{"formula": "NbWS2Se2", "sg": "P-6m2, hexagonal", "xc": "r²SCAN", "remark": "doubtful", "electronic density of states near the Fermi level (within about 0.4 eV) [states/eV per atom]": 0.361}
{"formula": "Bi5SbSeTe8", "sg": "Cm, monoclinic", "case": "2D form, 1L", "xc": "PBE+D3(BJ)", "cleavage energy [J/m^2]": 0.4}
{"formula": "AlInGa4N6", "sg": "Cm", "xc": "PBE0@PBE", "calculated bandgap [eV]": 3.3}
{"formula": "Hf2TiCN2", "sg": "Imm2, orthorhombic", "case": "neutral Ti-on-Hf antisite defect (site 2 of 2), 30-atom cell, μ_i = μ_i(pure element)", "xc": "r²SCAN", "remark": "doubtful: it includes the strain energy of another functional's geometry", "energy of formation [eV]": 0.2}
{"formula": "Sc3AlN4", "sg": "C2/m", "case": "(010) surface, 4.6 Å film", "xc": "r²SCAN", "calculated bandgap [eV]": 0.7}
{"formula": "manganese chromite (MnCr2O4)", "sg": "I4_1md, tetragonal", "xc": "LDA", "largest single-site spin moment (m_max) [μB]": 4.253}
{"formula": "Sc2Ge2Te5", "sg": "P-3m1, trigonal", "case": "neutral Te-site vacancy (next to 3 Sc), 36 atoms per supercell", "xc": "LDA", "remark": "doubtful: the moment doesn't fit the electron count, so bands are partly filled on this k-mesh", "net spin magnetic moment per cell [μB]": 0.667, "largest single-site spin moment (m_max) [μB]": 0.096}
{"formula": "niobium metal (Nb)", "case": "(001) slab, 14.7-Å-thick slab", "experiment": "work function = 4.02 eV (bcc, single crystal, (001) face)", "xc": "GGA-PBEsol", "work function [eV]": 3.7}
{"formula": "Ta7NbC2N2", "sg": "Pm", "xc": "GGA-PBEsol", "formation energy per atom [eV atom⁻¹]": -0.8}
{"formula": "TiPtGe", "sg": "R3m, rhombohedral", "case": "neutral O interstitial defect, in-plane strain: -0.5% biaxial, plane: (111), cell size: 24 atoms, μ_i = μ_i(pure element)", "xc": "SevenNet-0 (machine-learned potential)", "energy of formation [eV]": -0.2}
{"formula": "silicon (Si)", "experiment": "bulk modulus = 98.8 GPa (300 K)", "xc": "GFN1-xTB (tight binding)", "B_0 [GPa]": 84}
{"formula": "InBiBr6", "case": "2D form", "xc": "PET-OMAD-S (machine-learned potential)", "remark": "doubtful: the cell and its end members may not have kept one structure", "enthalpy of mixing from the two-dimensional end members BiBr3 and InBr3 of the same structure type [meV per atom]": 3.859}
{"formula": "ordered W0.5Mo0.5SSe", "sg": "Cm, monoclinic", "xc": "PBE+D3(BJ)", "remark": "doubtful", "electron effective mass m* [m_e]": 0.51}
{"formula": "Ga2NP", "sg": "P3m1, trigonal", "case": "S substitutional on N (site 1 of 2), 1/8 substitution", "xc": "LDA", "remark": "doubtful: it includes the strain energy of another functional's geometry", "substitution energy [eV]": -0.4}
{"formula": "Ge2Si3C3Sn2", "sg": "R3m, rhombohedral", "case": "As substitutional on Sn (3-fold site), 1/8 substitution", "xc": "GGA-PBE", "lattice parameter a [Å]": 3.612, "cell length c [Å]": 45.24, "⟨d_NN⟩ (dopant site, 3-fold coordination) [Å]": 2.117, "change in average atomic volume [%]": -0.757}
{"formula": "Ba2CuH6", "sg": "Cmce, orthorhombic", "case": "O substitutional on H (site 3 of 3), doped with 4.17% oxygen", "xc": "GGA-PBEsol", "electronic density of states near the Fermi level (within about 0.4 eV) [states/eV per atom]": 0.168}
{"formula": "RuCoNi2Si8", "sg": "R-3m, rhombohedral", "xc": "r²SCAN", "formation energy per atom [eV atom⁻¹]": -0.4}
{"formula": "Sr3Nb2TiO9", "sg": "P-3m1, trigonal", "xc": "GGA-PBE", "electronic density of states near the Fermi level (within about 0.4 eV) [states/eV per atom]": 0.217}
{"formula": "ordered LuTa0.5Nb0.5O4", "sg": "P2, monoclinic", "case": "neutral Cu interstitial defect, 24 atoms per supercell", "xc": "GGA-PBE", "maximum displacement of a host atom from its unrelaxed position [Å]": 0.232}
{"formula": "barium titanium oxide (BaTiO3)", "sg": "Cmm2, orthorhombic", "case": "Zr substitutional on Ti, 1-in-6 doping, with +3% equibiaxial strain parallel to (110)", "experiment": "undoped BaTiO3 (tetragonal, P4mm): band gap = 3.2 eV (approximate)", "xc": "GLLB-SC", "calculated width of the largest electronic gap close to E_F [eV]": 3.947, "calculated energy gap between occupied and unoccupied states [eV]": 3.947}
{"formula": "Co3RuSi8", "sg": "Pm-3m, cubic", "xc": "GGA-PBEsol", "remark": "doubtful: it includes the strain energy of another functional's geometry", "energy relative to the composition-weighted average of CoSi2 and RuSi2 in their Fm-3m forms [meV per atom]": 7.597}
{"formula": "Cu2GaAl2", "sg": "P3m1, trigonal", "case": "(11-20) slab, 4.1-Å-thick slab", "xc": "rev-vdW-DF2", "calculated bandgap [eV]": 0.0}
{"formula": "ordered Si0.5Ge0.5", "sg": "Pmm2, orthorhombic", "case": "As substitutional on Ge (site 3 of 4), 1/12 substitution", "xc": "GGA-PBE", "remark": "doubtful: it includes the strain energy of another functional's geometry", "substitution energy [eV]": 0.5}
{"formula": "InTaS2Se2", "sg": "Pm, monoclinic", "case": "2D form, 1L", "xc": "HSE06", "remark": "doubtful", "electron affinity (EA) [eV]": 5.2}